DFT results

crystal, symmetry, system, theory, remark, result, measured
InB5As6, Amm2, pressure: 3 GPa, LDA, -, electronic density of states near the Fermi level (within about 0.4 eV) 0.119 states/eV per atom, -
Fe3O4 (ferroferric oxide), F-43m, -, LDA+U, -, electronic density of states near the Fermi level (within about 0.4 eV) 0.333 states/eV per atom; spin polarization near E_F -99.56 %; max. atomic spin moment m_s 4.017 μ_B, "Fe3O4 (Fd-3m): ordered moment 3.6 μB (single crystal, for Fe, 298 K, B (octahedral) site, possibly 1.2% Ti, room temperature uncertain)"
ScB12, Fm-3m, "-2.25% biaxial strain in the (110) plane, other dimensions held", PBE, -, electronic density of states near the Fermi level (within about 0.4 eV) 0.077 states/eV per atom, -
TiTaO4, Pmn21, +1% biaxial strain in the (100) plane, LAK, -, electronic density of states near the Fermi level (within about 0.4 eV) 0.370 states/eV per atom; spin polarization near E_F 52.79 %; max. atomic spin moment m_s 0.475 μ_B, -
Ru5Cu2Al7, P4/mmm, "(001) plane strained biaxially by +2.4%, remaining dimensions unchanged", PBEsol, "doubtful: the average over energy may be far from the value at the Fermi level itself, and can even change the other way", electronic density of states near the Fermi level (within about 0.4 eV) 0.498 states/eV per atom, -
WNb2VO8, Pm, -, r²SCAN, -, electronic density of states near the Fermi level (within about 0.4 eV) 0.379 states/eV per atom; spin polarization near E_F 29.41 %; max. atomic spin moment m_s 1.419 μ_B, -
HfVO4, Pmc21, -0.5% uniaxial strain along [001], r²SCAN, -, electronic density of states near the Fermi level (within about 0.4 eV) 0.142 states/eV per atom; spin polarization near E_F 98.33 %; max. atomic spin moment m_s 1.062 μ_B, -
Ga2ScB3P6, P3m1, -, rev-vdW-DF2, -, electronic density of states near the Fermi level (within about 0.4 eV) 0.316 states/eV per atom, -